Within DFT-LDA, Ba3P2 (P-3m1) is found to have a formation energy of -1.10 eV per atom. In the lab, Ba3P2 (phase not stated) shows a formation enthalpy of -118 kcal/mol (298 K).

Mg2Cd4ZnS7 (R3m) was studied in vdW-DF-C09 (remark: doubtful: it includes the strain energy of another functional's geometry), where its formation energy equals -0.96 eV per atom.

Within GGA-PBEsol, Al3PdZr3Si2 (P-62m) is found to have a formation energy of -0.78 eV per atom.

Within GGA-PBEsol, Pt2BaP4 (Immm) is found to have a formation energy of -0.76 eV per atom.

RuW5 (Cmmm) was studied in PET-OMat-S (machine-learned potential), where its formation energy equals 0.13 eV per atom.

MgBa2S2Br2 (I4/mmm) was studied in BLYP+D3(BJ), where its formation energy equals -2.53 eV per atom.

Within r²SCAN+rVV10, Ti3Si (Cmcm) is found to have a formation energy of -0.51 eV per atom.

Within r²SCAN+D3(BJ), Na2Cs4AsP (P-6m2) (remark: doubtful: it includes the strain energy of another functional's geometry) is found to have a formation energy of -0.43 eV per atom.

LiBSnO4 (I-4) was studied in HSE, where its formation energy equals -2.07 eV per atom.

Within r²SCAN, In3Sc6CdMg2 (C2/m) is found to have a formation energy of -0.39 eV per atom.

Within rVV10, LiBO2 (C2/c) is found to have a formation energy of -2.41 eV per atom. As measured, LiBO2 (P21/c) has a formation enthalpy of -246.7 kcal/mol (298 K).

Ga3AlSrBaO8 (P3) was studied in r²SCAN, where its formation energy equals -2.67 eV per atom.

MnCo2 (Fd-3m) was studied in r²SCAN+rVV10, where its formation energy equals -0.12 eV per atom.

Within optB86b-vdW, W2Ti2C3 (C2/m) (remark: doubtful: it includes the strain energy of another functional's geometry) is found to have a formation energy of -0.61 eV per atom.

RbFeO6Cl (P312) was studied in r²SCAN+rVV10, where its formation energy equals -0.57 eV per atom.

Within optB88-vdW, Sc2CuLiTe4 (I-42m) is found to have a formation energy of -0.94 eV per atom.